First-principles data

Q: What does r2SCAN give for Rb2O2 (rubidium oxide) (Immm)?
A: The ρ_calc is 3.81 g/cm3, the formation energy with respect to competing phases is -93 meV atom⁻¹ and the atomization energy per atom is 2.92 eV atom⁻¹.
Experiment gives it a density of 3.65 g/cm³ (273 K).

Task: estimate the r2SCAN+rVV10 result for Tl3BS3 (P2_1/m).
Answer: ρ_calc 6.92 g/cm3, formation energy with respect to competing phases -13 meV atom⁻¹ and atomization energy per atom 3.74 eV atom⁻¹

Q: What does r2SCAN give for HfPdAu2 (Pmn21)?
A: The ρ_calc is 16.46 g/cm3, the formation energy with respect to competing phases is 8 meV atom⁻¹, the atomization energy per atom is 4.97 eV atom⁻¹ and the electronic density of states at the Fermi level N(EF) is 0.36 per eV per atom.

Task: estimate the r2SCAN+rVV10 result for Li2HgO2 (lithium mercury oxide) (I4/mmm).
Answer: ρ_calc 7.22 g/cm3, formation energy with respect to competing phases 100 meV atom⁻¹ and atomization energy per atom 3.32 eV atom⁻¹

Q: What does r2SCAN give for intermetallic IrSn2 (Fm-3m)?
A: The ρ_calc is 11.06 g/cm3, the formation energy with respect to competing phases is -45 meV atom⁻¹, the atomization energy per atom is 4.85 eV atom⁻¹ and the electronic density of states at the Fermi level N(EF) is 0.40 per eV per atom.

Task: estimate the r2SCAN result for intermetallic LaNi4Be (P-6m2).
Answer: ρ_calc 7.81 g/cm3, atomization energy per atom 4.65 eV atom⁻¹ and electronic density of states at the Fermi level N(EF) 0.649 per eV per atom

Q: What does r2SCAN+rVV10 give for TlHf2N3 (thallium hafnium nitride) (R-3m)?
A: The ρ_calc is 11.37 g/cm3, the formation energy with respect to competing phases is 152 meV atom⁻¹, the atomization energy per atom is 6.38 eV atom⁻¹ and the electronic density of states at the Fermi level N(EF) is 0.10 per eV per atom.

Task: estimate the r2SCAN result for K3(NO2)2I (C2/m).
Answer: ρ_calc 2.37 g/cm3, formation energy with respect to competing phases 22 meV atom⁻¹ and atomization energy per atom 3.57 eV atom⁻¹

Task: estimate the r2SCAN+rVV10 result for HfS2 (Pnma).
Answer: ρ_calc 7.61 g/cm3, formation energy with respect to competing phases 193 meV atom⁻¹ and atomization energy per atom 5.89 eV atom⁻¹
When HfS2 (hexagonal, P-3m1) is measured, the density is 6 g/cm³.

Task: estimate the r2SCAN+rVV10 result for Ag2LuScO4 (silver lutetium scandium oxide) (R-3m).
Answer: ρ_calc 7.14 g/cm3, formation energy with respect to competing phases 22 meV atom⁻¹ and atomization energy per atom 5.81 eV atom⁻¹

Task: estimate the r2SCAN+rVV10 result for LaRu (Pm-3m).
Answer: ρ_calc 9.04 g/cm3, formation energy with respect to competing phases 190 meV atom⁻¹, atomization energy per atom 5.49 eV atom⁻¹ and electronic density of states at the Fermi level N(EF) 0.66 per eV per atom

Q: What does r2SCAN give for VO(PO4) (Pnma)?
A: The ρ_calc is 2.79 g/cm3, the formation energy with respect to competing phases is 18 meV atom⁻¹ and the atomization energy per atom is 5.59 eV atom⁻¹.

Q: What does r2SCAN give for CaSnP2Se6 (P-1)?
A: The ρ_calc is 4.50 g/cm3 and the formation energy with respect to competing phases is 14 meV atom⁻¹.

Task: estimate the r2SCAN result for NiP (nickel phosphide) (Pbca).
Answer: ρ_calc 5.96 g/cm3, formation energy with respect to competing phases 17 meV atom⁻¹, atomization energy per atom 4.49 eV atom⁻¹ and electronic density of states at the Fermi level N(EF) 0.29 per eV per atom

Q: What does r2SCAN give for Li2SmCuAs2 (lithium samarium copper arsenide) (P6_3mc)?
A: The ρ_calc is 5.52 g/cm3 and the formation energy with respect to competing phases is 19 meV atom⁻¹.

Task: estimate the r2SCAN result for AlWSbO6 (P3).
Answer: ρ_calc 5.99 g/cm3, formation energy with respect to competing phases 61 meV atom⁻¹ and atomization energy per atom 5.75 eV atom⁻¹

Q: What does r2SCAN+rVV10 give for KYSe2 (potassium yttrium selenide) (R-3m)?
A: The ρ_calc is 4.16 g/cm3, the formation energy with respect to competing phases is -205 meV atom⁻¹ and the atomization energy per atom is 4.73 eV atom⁻¹.

Q: What does r2SCAN give for Ho2Ag3Cd2Al (R-3m)?
A: The ρ_calc is 9.24 g/cm3 and the electronic density of states at the Fermi level N(EF) is 0.396 per eV per atom.

Q: What does r2SCAN+rVV10 give for IrSbSe (Pmn2_1)?
A: The ρ_calc is 10.51 g/cm3, the formation energy with respect to competing phases is 29 meV atom⁻¹ and the atomization energy per atom is 4.89 eV atom⁻¹.
In experiments on IrSbSe (pyrite type, P213), the density is 11.04 g/cm³ (298 K, ordered, X-ray density).

Task: estimate the r2SCAN+D4 result for CdSb2S4 (C2/m).
Answer: ρ_calc 4.24 g/cm3 and formation energy with respect to competing phases 25 meV atom⁻¹

Q: What does r2SCAN give for intermetallic Ac4PtTl12 (Im-3m)?
A: The ρ_calc is 11.77 g/cm3, the formation energy with respect to competing phases is 41 meV atom⁻¹, the atomization energy per atom is 3.02 eV atom⁻¹ and the electronic density of states at the Fermi level N(EF) is 0.39 per eV per atom.

Q: What does r2SCAN give for MgAuP (magnesium gold phosphide) (F-43m)?
A: The ρ_calc is 7.45 g/cm3, the formation energy with respect to competing phases is 129 meV atom⁻¹ and the electronic density of states at the Fermi level N(EF) is 0.08 per eV per atom.

Task: estimate the PBE result for KCuP (potassium copper phosphide) (P-6m2).
Answer: ρ_calc 3.19 g/cm3, formation energy with respect to competing phases 89 meV atom⁻¹, atomization energy per atom 2.88 eV atom⁻¹ and electronic density of states at the Fermi level N(EF) 0.69 per eV per atom

Task: estimate the r2SCAN result for Y2SnSbTe2 (P-4m2).
Answer: ρ_calc 6.60 g/cm3, formation energy with respect to competing phases 61 meV atom⁻¹, atomization energy per atom 4.30 eV atom⁻¹ and electronic density of states at the Fermi level N(EF) 0.33 per eV per atom

Q: What does r2SCAN+rVV10 give for Cs2GeI4 (Fmm2)?
A: The ρ_calc is 4.35 g/cm3 and the atomization energy per atom is 2.80 eV atom⁻¹.

Q: What does r2SCAN give for YbAl2C2 (ytterbium aluminum carbide) (P-3m1)?
A: The ρ_calc is 6.64 g/cm3, the formation energy with respect to competing phases is -50 meV atom⁻¹, the atomization energy per atom is 5.32 eV atom⁻¹ and the electronic density of states at the Fermi level N(EF) is 0.57 per eV per atom.

Task: estimate the r2SCAN result for LiTiB4 (P6/mmm).
Answer: ρ_calc 3.05 g/cm3, atomization energy per atom 5.74 eV atom⁻¹ and electronic density of states at the Fermi level N(EF) 0.182 per eV per atom

Q: What does PBEsol give for Li4RhH4 (I4/m)?
A: The ρ_calc is 2.86 g/cm3 and the electronic density of states at the Fermi level N(EF) is 0.14 per eV per atom.
Experiment gives Li4RhH4 (I4/m) a density of 2.707 g/cm³ (tetragonal, single crystal, single-crystal X-ray diffraction).

Task: estimate the r2SCAN+rVV10 result for BaPb (Cmcm).
Answer: ρ_calc 7.01 g/cm3, formation energy with respect to competing phases -48 meV atom⁻¹, atomization energy per atom 3.45 eV atom⁻¹ and electronic density of states at the Fermi level N(EF) 0.28 per eV per atom

Q: What does r2SCAN give for Cs2HBr3Cl2 (R-3m)?
A: The ρ_calc is 3.61 g/cm3, the formation energy with respect to competing phases is 54 meV atom⁻¹ and the atomization energy per atom is 2.51 eV atom⁻¹.

Q: What does r2SCAN+rVV10 give for Bi2PoSe2 (R-3m)?
A: The ρ_calc is 8.23 g/cm3, the formation energy with respect to competing phases is 77 meV atom⁻¹ and the atomization energy per atom is 2.87 eV atom⁻¹.

Q: What does r2SCAN give for Na3VO4 (P21)?
A: The ρ_calc is 2.79 g/cm3 and the atomization energy per atom is 4.74 eV atom⁻¹.
In experiments on Na3VO4 (cubic), the density is 2.722 g/cm³.